## tetragonal Al2SnTe in I-42d, tetragonal, on the lattice of Al2SnSe
PBEsol results
elastic Debye temperature: 246.3 K

## tetragonal ordered Ba0.5Sr0.5Co2P4 in P4/mmm, tetragonal
LAK results
reflectance at 589 nm: 43.12 %
refractive index at 589 nm: 2.876
extinction coefficient at 589 nm: 2.281
refractive index at 193 nm: 2.111
extinction coefficient at 193 nm: 1.706